Within r2SCAN, the Σ43 (761)[-111] symmetric tilt grain boundary in fcc Rh (remark: this method missed its lab check; a lower structure may exist; may depend on the cell's size) is found to have an EGB of 1.335 J m-2 and an excess volume per unit interface area of 0.24 angstrom. Within DD-r²SCAN, N on O's site next to interstitial H in alpha-Al2O3 (R-3c) (in its lowest form at each charge) (remark: not checked against measurements) is found to have a relaxation volume ΔV_rel of the 0 charge state of 3.5 Å³, a formation energy sensitivity to equibiaxial tensile strain in the (001) plane for the defect with charge 0, ∂E_form/∂ε of -71 meV/%, a rate of change of the formation energy with uniaxial-stress tensile strain along [100], q = 0, lowest value over orientations of -37 meV/% and a highest slope of formation energy vs. tensile strain among defect orientations, uniaxial stress along [100], charge 0 of -18 meV/%. SiO(ads) on Mo(321) was studied in optB88-vdW//rev-vdW-DF2 (remark: the same calculation in rev-vdW-DF2 missed its lab check), where its E_ads (negative if bound) equals -4.32 eV and its formation energy taking H2O(g), SiH4(g) and H2(g) as reference states equals -3.09 eV. Within ωB97X-D3(BJ), gaseous Co2(CO)8⁺ (doublet, rearranged, cation of: dicobalt octacarbonyl) is found to have a minimum Hirshfeld charge on a single Co atom of -0.04 e, a most positive cobalt Hirshfeld atomic charge of 0.03 e, a lowest Hirshfeld spin population on a single Co atom of -0.12 and a maximum Hirshfeld spin population on a single Co atom of 1.18. Within TASK, a vacant O site near the amorphous HfO2/monolayer WSe2 interface (at a depth of 2.0 Å in amorphous HfO2 from interface 2, 3-fold coordinated by Hf) (remark: one site in one model; the defect moves or rebonds away from this site; a lower structure may be missing; the same calculation in HSE06 missed its lab check) is found to have an E(+2/0) − Ev, 1L-WSe2 of 0.48 eV. Within ωB97M-V//ωB97X-D3(BJ), gaseous SbOF (name: fluorooxoantimony) is found to have a Sb 5p character of the excess-electron orbital in the relaxed anion of 71 %, an O 2p character of the excess-electron orbital in the relaxed anion of 22 % and an RMS radius of the excess-electron orbital in the relaxed anion of 1.9 angstrom. The reaction N-H* + Sn(NMe2)4 → N-Sn(NMe2)3* + HNMe2 (first ligand exchange) on β-Si3N4(0001) substrate with reactive-site densities of 6.0 NH2/nm² and 6.0 NH/nm² (periodic surface cell, 1.50 nm²) was studied in r²SCAN+rVV10 (remark: this method missed its lab check on barriers; a higher saddle may lie on the way), where its activation energy from the adsorbed state equals 1.00 eV, its ETS relative to separated reactants equals 0.09 eV and its Ea,rev (from adsorbed products) equals 0.45 eV. Within rev-vdW-DF2, a 4-atom Ir cluster on bare wurtzite ZnO(10-10) (lowest form found, unreacted with the surface) (remark: the same calculation in r2SCAN+rVV10 missed its lab check; rests on an intact structure that is metastable against reacting with the surface; the flat form isn't level) is found to have a cluster binding energy per atom vs. separated adatoms on the surface (positive = bound) of 2.16 eV, a single-atom removal energy, referenced to an isolated adatom on the surface of 3.06 eV, an energy per atom above the bulk-metal reference of 2.68 eV, an average binding energy per atom of the supported cluster, free-atom reference (positive = bound) of 5.03 eV and an E_frag (2 + 2 atoms, fragments adsorbed) of 3.47 eV.